When InCu6V (space group P4/mmm, No. 123) (on the lattice of VPd6In) is calculated with DFT-r2SCAN, the B0 is 57 GPa.

When TlNb8 (space group I4/mmm, No. 139) is calculated with PET-OMAD-S (machine-learned potential), the elastic stiffness coefficient c44 is 33.66 GPa and the νH is 0.406.